At the RPBE//rev-vdW-DF2 level, SiH2Cl(ads) → SiH2(ads) + Cl(ads) on NiSi(010) (Ni/Si termination, b < a < c) shows an activation barrier relative to the adsorbed reactant of 0.11 eV.

At the HSE06-D3//r²SCAN+rVV10 level, atomic F adsorbed on fluorinated monoclinic HfO2(001), with 7.6 bridging F per nm² (coverage 0.95 per nm²) (remark: not checked against measurements; one of several forms of this termination; the surface is metastable, as it has a lower form) shows an adsorption energy, defined as E(adsorbate/surface) − E(surface) − E(free adsorbate) of -2.00 eV and an adsorption energy per half F2 molecule consumed, free F2 as reference of -1.22 eV.